Q: What does HSE06 ΔSCF on r2SCAN geometries give for the nearest metal to an H on metal at an O vacancy holding two H (charge 0) in amorphous In-Ga-Zn oxide (In:Ga:Zn = 4:2:3) (remark: not checked against measurements; a learned potential made the glass)?
A: The In 3d XPS binding-energy shift from the element's average in the defect-free film (mean over 8 In-occupied sites) is -0.03 eV, the In 3d XPS binding-energy shift from the element's average in the defect-free film (lowest of 8 sites occupied by In) is -0.30 eV, the In 3d binding energy minus its mean over In atoms in the defect-free film, highest of 8 sites where the atom in question is In is 0.12 eV and the 1σ spread of the In 3d core-level binding-energy shift over 8 sites where that atom is In is 0.14 eV.

Task: estimate the r2SCAN ΔSCF result for an In atom (with a share of the trapped electrons; neighbours O at 2.13, 2.18, 2.24 and 2.26 Å; nearest metal In at 2.81 Å; 3.74 Å from the defect) at interstitial H (charge -1; as a hydroxyl; nearest metals Zn at 2.3 Å, In at 2.5 Å, In at 2.6 Å, In at 3.0 Å and Ga at 3.5 Å) in a-InGaZnO4 at a low density of 5.53 g/cm³ (remark: not checked against measurements; a learned potential made the glass; metals trap two of the electrons, and in HSE06 such forms are almost never as stable as charge +1; includes a lasting rearrangement of the glass; without the cell's charged background, about 0.2 eV higher per unit of positive charge).
Answer: In 3d binding energy relative to the average for indium in the defect-free film -0.40 eV

Task: estimate the LAK ΔSCF on r2SCAN geometries result for an In atom (neighbours O at 2.08, 2.12, 2.14, 2.18, 2.38 and 2.49 Å; nearest metal Ga at 3.06 Å; 2.59 Å from the defect) at interstitial H (charge +1; as a hydroxyl; nearest metals Zn at 2.6 Å, In at 2.6 Å, In at 2.6 Å, Zn at 3.0 Å and Ga at 3.0 Å) in amorphous In-Ga-Zn oxide (In:Ga:Zn = 2:1:1) (remark: not checked against measurements; a learned potential made the glass; without the cell's charged background, about 0.2 eV higher per unit of positive charge).
Answer: In 3d binding energy relative to the average for indium in the defect-free film 0.00 eV

Q: What does LAK ΔSCF on r2SCAN geometries give for an In atom (with a share of the trapped electrons; neighbours O at 2.07, 2.10, 2.30 and 2.43 Å; nearest metal Ga at 2.80 Å; 1.67 Å from the defect) at an O vacancy (charge 0; the missing O was bonded to 1 In, 1 Ga and 2 Zn; nearest metals Ga at 1.6 Å, In at 1.7 Å, Zn at 2.4 Å, Zn at 2.5 Å and Zn at 3.5 Å) in amorphous mixed oxide of indium, gallium and zinc in the atomic proportions 4:1:1 (remark: not checked against measurements; a learned potential made the glass)?
A: The In 3d binding energy relative to the average for indium in the defect-free film is -0.27 eV.

Q: What does LAK ΔSCF on r2SCAN geometries give for an In atom (with a share of the trapped electrons; neighbours O at 2.12, 2.19, 2.21 and 2.30 Å; nearest metal In at 2.99 Å; 3.92 Å from the defect) at interstitial H (charge -1; as a hydroxyl; nearest metals In at 2.6 Å, In at 2.7 Å, In at 2.7 Å, In at 3.2 Å and In at 3.2 Å) in In2O3 in the amorphous state (remark: not checked against measurements; a learned potential made the glass; it may ionize in a larger cell; metals trap two of the electrons, and in HSE06 such forms are almost never as stable as charge +1; includes a lasting rearrangement of the glass; without the cell's charged background, about 0.2 eV higher per unit of positive charge)?
A: The In 3d binding energy relative to the average for indium in the defect-free film is -0.60 eV.

Q: What does LAK ΔSCF on r2SCAN geometries give for an In atom (neighbours O at 2.00, 2.04, 2.23 and 2.39 Å; H at 1.81 Å; nearest metal Ga at 3.26 Å; 1.63 Å from the defect) at an O vacancy holding one H (charge -1; as H on metal; the missing O was bonded to 3 In; nearest metals In at 1.6 Å, In at 2.1 Å, Ga at 3.1 Å, In at 3.5 Å and In at 3.6 Å) in a-In-Ga-O (cation ratio In:Ga = 1:1) (remark: not checked against measurements; a learned potential made the glass; it may ionize in a larger cell; metals trap two of the electrons, and in HSE06 such forms are almost never as stable as charge +1; without the cell's charged background, about 0.2 eV higher per unit of positive charge)?
A: The In 3d binding energy relative to the average for indium in the defect-free film is -0.01 eV.